Computed values

Ni2Si in Pnma, Zn impurity, rich limits set by the pure elements or spontaneous vacancies, ignoring other compounds by RPBE on r2SCAN geometries (remark: the same calculation in r2SCAN missed its lab check) → equilibrium activation energy of diffusion by Ni vacancies, from its most stable site (Ni-rich) 4.00 eV, equilibrium activation energy of diffusion by Ni vacancies, from its most stable site (Si-rich) 1.22 eV